First-principles data

amorphous Si₃N₄ surface with 4.3 NH₂ nm⁻² and 4.3 NH nm⁻², reaction N-H* + Mo(NtBu)2(NMe2)2 → N-Mo(NtBu)2(NMe2)* + HNMe2 (Mo(NtBu)2(NMe2)2 = bis(tert-butylimido)bis(dimethylamido)molybdenum) at a full inhibitor layer of acetylacetone (enol) (bound by Hacac + NH2* → C5H7O2* + NH3; 3.4 per nm²), less one molecule per cell,, 1.16 nm² of surface per supercell; HSE06-D3(BJ)//r2SCAN+rVV10 (remark: not checked against measurements; from a constrained structure, not a true saddle; its edge-sharing tetrahedra may be unusually reactive; one patch of a glass that a learned potential made; the slab has a lower form); transition-state energy referenced to the reactants at infinite separation: 2.60 eV; TS energy on the inhibited surface relative to that on the uninhibited surface, each at its best site: 3.10 eV
a-HfO₂ (6.7 OH/nm²), reaction MoCl5 → MoCl4* + Cl* at a full inhibitor layer of 3-hexyne (bound by hexyne + H* → C6H11*; 2.5 per nm²), 1.19 nm² of surface per supercell; r2SCAN+rVV10 (remark: not checked against measurements; an unconfirmed saddle; includes a rearrangement of the surface; one patch of a glass that a learned potential made); transition-state energy referenced to the reactants at infinite separation: -0.23 eV; TS energy on the inhibited surface relative to that on the uninhibited surface, each at its best site: 2.35 eV
bare Ru(0001) surface, reaction Hf(NMe2)4 → C8H23HfN4* + H* (by C-H scission; Hf(NMe2)4 = tetrakis(dimethylamido)hafnium) at a full inhibitor layer of hexamethyldisilazane (bound by SiMe3(NHSiMe3) → Si2C6H18N* + ½ H2; 1.9 per nm²), 1.57 nm² of surface per supercell; r2SCAN+rVV10 (remark: not checked against measurements; other bonds change too); transition-state energy referenced to the reactants at infinite separation: -0.10 eV; activation barrier from the adsorbed state: 0.60 eV; TS energy on the inhibited surface relative to that on the uninhibited surface, each at its best site: 3.47 eV; energy change of reaction from isolated reactants to adsorbed products: -1.09 eV
a-SiO₂ (4.1 OH/nm²), reaction O-H* + MoO2Cl2 → O-MoO2Cl* + HCl at a full inhibitor layer of trimethoxy(phenyl)silane (bound by SiPh(OMe)3 + H* → SiC8H11O2* + CH4O; 2.1 per nm²), 1.45 nm² of surface per supercell; optB88-vdW//r2SCAN+rVV10 (remark: not checked against measurements; one patch of a glass that a learned potential made; the slab has a lower form); transition-state energy referenced to the reactants at infinite separation: -0.20 eV; activation barrier from the adsorbed state: 0.46 eV; energy change of reaction from isolated reactants to adsorbed products: -0.49 eV; reaction energy to the fully separated products, referenced to the separated reactants: -0.20 eV
amorphous Al2O3 with 7.2 OH per nm², reaction MoCl5 → MoCl4* + Cl* (with one of the surface's O pulled off it and onto the Mo in the product's settled form, so that the unit has no bond to the surface), 1.11 nm² cell; r2SCAN+rVV10 (remark: this method missed its lab check on barriers; a higher saddle may lie on the way; one patch of a glass that a learned potential made; other bonds change too; the slab has a lower form); transition-state energy referenced to the reactants at infinite separation: -1.76 eV
bare Cu(111) surface, reaction Hf(NMe2)4 → Hf(NMe2)3* + NMe2* (Hf(NMe2)4 = tetrakis(dimethylamido)hafnium) at a full inhibitor layer of hexanethiol (bound by HexSH → C6H13S* + ½ H2; 6.1 per nm²), less one molecule per cell,, 1.48 nm² of surface per supercell; r2SCAN+rVV10 (remark: not checked against measurements; a surface atom is drawn up, over an unknown barrier; from a constrained structure, not a true saddle; its electronic state is in doubt); transition-state energy referenced to the reactants at infinite separation: 3.93 eV; activation barrier from the adsorbed state: 4.50 eV
bare W(110), reaction Hf(NMe2)4 → Hf(NMe2)3* + NMe2* (Hf(NMe2)4 = tetrakis(dimethylamido)hafnium) at a full inhibitor layer of methanethiol (bound by MeSH → CH3S* + ½ H2; 8.1 per nm²), less one molecule per cell,, 1.48 nm² cell; rev-vdW-DF2//r2SCAN+rVV10 (remark: not checked against measurements; a higher saddle may lie on the way; an unconfirmed saddle; the inhibitors move aside, over an unknown barrier; the reference layer relaxed to a lower form); transition-state energy referenced to the reactants at infinite separation: 2.90 eV; activation barrier from the adsorbed state: 3.57 eV; TS energy on the inhibited surface relative to that on the uninhibited surface, each at its best site: 5.90 eV
pristine TiN(100), reaction [C2H6N]* + Ru(C6H6)(chd) → [C2H6N]Ru(C6H6)* + chd (Ru(C6H6)(chd) = (benzene)(1,3-cyclohexadiene)ruthenium) at a full inhibitor layer of bis(dimethylamino)dimethylsilane (bound by SiMe2(NMe2)2 → SiC4H12N* + C2H6N*; 1.1 per nm²), less one molecule per cell,, 1.78 nm² of surface per supercell; optB88-vdW//r2SCAN+rVV10 (remark: not checked against measurements; from a constrained structure, not a true saddle; its electronic state is in doubt); transition-state energy referenced to the reactants at infinite separation: 2.73 eV; activation barrier from the adsorbed state: 3.77 eV